First-principles data

B4NP2As (space group Cm) by DFT (r2SCAN) → average distance from the B site to the atoms in its nearest-neighbour shell 1.864 angstrom